Task: estimate the DFT-r2SCAN result for Y solute atom at an Pt lattice site, coherent TB on (111), in Pt (platinum) (Fm$\bar{3}$m) (remark: this method missed its lab check).
Answer: change in fault energy per 1% of sites, estimated for a dilute random solid solution -9.3 mJ/m²